Calculated properties

Compound  Symmetry  Case  Theory  Work function [eV]
Ca3Cu4Si2(010) surface  C2/m  8.0 Å slab  DFT (r2SCAN)  3.73